Computed values

tetragonal AgAlSe4Sn in I-4, tetragonal | r2SCAN | density: 4.95 g/cm3 | decomposition energy (negative if stable): 7 meV/atom | cohesion energy: 3.43 eV atom⁻¹
tetragonal Al2AuRu in P4/mmm, tetragonal | r2SCAN | density: 10.16 g/cm3 | decomposition energy (negative if stable): 14 meV/atom | cohesion energy: 4.84 eV atom⁻¹ | D(EF): 0.26 per eV per atom
Ba8Pd8O23 in P-1 | r2SCAN+U | density: 6.41 g/cm3 | decomposition energy (negative if stable): 33 meV/atom
ThTaN3 in Pmn21 | PBEsol | density: 11.72 g/cm3 | decomposition energy (negative if stable): -188 meV/atom
orthorhombic Ag2HgS4Sn in Pmn21, orthorhombic | r2SCAN+rVV10 | density: 5.67 g/cm3 | decomposition energy (negative if stable): 17 meV/atom | cohesion energy: 3.15 eV atom⁻¹ [experimental value: Ag2HgS4Sn (orthorhombic): density = 5.774 g/cm³ (calculated from lattice parameters, X-ray)]
orthorhombic FIOPb2 in Cmme, orthorhombic | vdW-DF3-opt2 | density: 8.07 g/cm3 | decomposition energy (negative if stable): -45 meV/atom
MnNi8Zn3N3 in Pmmm | r2SCAN | density: 8.01 g/cm3 | decomposition energy (negative if stable): 30 meV/atom | cohesion energy: 4.15 eV atom⁻¹ | D(EF): 0.49 per eV per atom
monoclinic CLi25N23Zr12 in Cm, monoclinic | r2SCAN | density: 4.33 g/cm3 | decomposition energy (negative if stable): 33 meV/atom | cohesion energy: 4.92 eV atom⁻¹